Computed values

crystal & space group & functional & energy relative to the anatase structure [meV/atom] \\
\hline
cubic TiO2 & Fm-3m & Buckingham (force field) & 92.60 \\